PBE gives pyrite-type nickel diarsenide a density of states within about 0.4 eV of the Fermi level of 0.303 states/eV per atom.

LDA predicts that NaCl-type cupric oxide has a density of states within about 0.4 eV of the Fermi level of 0.682 states/eV per atom.

PBE gives HfTi3AlN3 in P-6m2 (uniaxial strain ε = -2% along [11-20]) a density of states within about 0.4 eV of the Fermi level of 0.269 states/eV per atom.

r2SCAN gives TiTaC2 in P2/m (uniaxial strain ε = +0.75% along [001]) a density of states within about 0.4 eV of the Fermi level of 0.272 states/eV per atom, an energy relative to the unstrained cell of 0.910 meV/atom and a uniaxial stress, positive in tension of 3.694 GPa.

r2SCAN gives SnSi11 in C222 (biaxial ε_∥ = -1.6%, (001) plane) a density of states within about 0.4 eV of the Fermi level of 0.338 states/eV per atom and a mean in-plane stress, positive in tension of -3.808 GPa.

LDA gives Nb2Al3C4 in P63/mmc a density of states within about 0.4 eV of the Fermi level of 0.151 states/eV per atom.

LDA (VWN) predicts that Co4NiSi10 in Immm has a density of states within about 0.4 eV of the Fermi level of 0.292 states/eV per atom.

LDA predicts that Mg5Co9P7 in P-6 (uniaxial strain ε = -1% along [0001]) has a density of states within about 0.4 eV of the Fermi level of 0.628 states/eV per atom.

LDA gives titanium nitride (TiN) in P6_3/mmc (lattice fixed to that of MoN) a density of states within about 0.4 eV of the Fermi level of 0.637 states/eV per atom.

PBEsol gives CsMnP in P4/nmm (nonmagnetic calculation) a density of states within about 0.4 eV of the Fermi level of 1.286 states/eV per atom and an energy relative to the ferromagnetic start of 167.8 meV per Mn atom.

PBEsol gives ordered PtGe0.25Si0.75 in Pmn2_1 a density of states within about 0.4 eV of the Fermi level of 0.259 states/eV per atom.

rev-vdW-DF2 gives Ta3AlC2 MAX phase (uniaxial strain ε = -1% along [0001]) a density of states within about 0.4 eV of the Fermi level of 0.206 states/eV per atom.

LDA gives ZrPt3Se5Te3 in P3m1 (remark: doubtful: the average over energy may be far from the value at the Fermi level itself, and can even change the other way) a density of states within about 0.4 eV of the Fermi level of 0.341 states/eV per atom.

LDA gives HfTiNbN3 in P-3m1 (uniaxial [0001] strain of +3%, laterally clamped) a density of states within about 0.4 eV of the Fermi level of 0.412 states/eV per atom.

r2SCAN+rVV10 predicts that ScBN2 in P-62m has a density of states within about 0.4 eV of the Fermi level of 0.210 states/eV per atom.

PBE predicts that WTa3O8 in Pmmm (uniaxial [100] strain of +1.6%, laterally clamped) has a density of states within about 0.4 eV of the Fermi level of 0.463 states/eV per atom, an energy relative to the unstrained cell of 3.400 meV/atom and a uniaxial stress, positive in tension of 5.872 GPa.